Calculated properties

We ran r2SCAN+D3(BJ)-ATM on a (100)-oriented surface of Cd2KF5 (space group Immm) (3.5 Å slab) and found that its ionisation energy is 7.24 eV.

We ran SOGGA on a (100)-oriented slab of GaZn2AgS4 (~11 Å thick ({110} of the parent tetragonal lattice), outermost S replaced by Te) and found that its ionisation energy is 5.24 eV.

We ran SCAN+rVV10 on a (100)-oriented surface of Ca2AsH (space group P4/nmm) (8.7 Å slab) and found that its ionisation energy is 3.13 eV.

When the (11-20) surface of HgZn4SeTe4 (space group R3m) (6.4 Å film) is calculated with r²SCAN, the ionisation energy is 5.48 eV.

We ran DFT-LDA on a (010)-oriented surface of CdGePAs (space group Cc) (4.1 Å slab) and found that its ionisation energy is 5.63 eV.

When a (010)-oriented surface of SnAg2Se3 (space group Fdd2) (12.8 Å slab) is calculated with DFT-LDA, the ionisation energy is 5.32 eV.

When a 2D sheet of SnHf2Se6 is calculated with HSE, the ionisation energy is 6.41 eV.

We ran mBEEF on a (110)-oriented surface of VGeO4 (space group I41md) (4.4 Å slab) and found that its ionisation energy is 6.08 eV.

We ran MS1 on a (100)-oriented surface of Rb2N3I (space group P4/mbm) (15.5 Å slab) and found that its ionisation energy is 5.29 eV.

When Cl substituting for S in a sheet of SrS2O6 (25% Cl) is calculated with DFT-LDA (remark: doubtful), the ionisation energy is 6.40 eV.

We ran rev-vdW-DF2 on a (110)-oriented surface of Sn2GeSi (space group I-42d) (H-capped slab of thickness 6.4 Å) and found that its ionisation energy is 4.78 eV.

We ran SCAN on the (001) surface of Mg2C3 (space group Pnnm) (9.3 Å film) and found that its ionisation energy is 3.73 eV.

When a (11-20)-oriented surface of ZnCd3S4 (space group R3m) (8.1 Å slab) is calculated with BEEF-vdW, the ionisation energy is 6.29 eV.

We ran HISS on a (111)-oriented surface of PtLi2H6 (space group Fm-3m) (3.8 Å slab) and found that its ionisation energy is 7.33 eV.

When a (11-20)-oriented surface of Zn3Mg2Se2Te3 (space group R3m) (4.3 Å slab) is calculated with r²SCAN, the ionisation energy is 5.70 eV.

When a 2D sheet of V2Pd3S8 is calculated with vdW-DF3-opt2, the ionisation energy is 7.03 eV.